First-principles data

| Crystal | Theory | Stretched Ta-N bond length in the TS geometry (bond breaking) [angstrom] | Magnitude of the imaginary vibrational wavenumber at the saddle point, slab kept rigid [cm^-1] | net adsorbate charge at the transition state from Bader analysis [e] | Zero-point energy correction to the forward activation energy [eV] |
|---|---|---|---|---|---|
| reaction Ta((CH3)3CN)(NH2)* → Ta((CH3)3CN)* + NH2* on N-terminated ε-TaN(10-11) | rev-vdW-DF2 | 3.33 | 146 | -0.59 | -0.03 |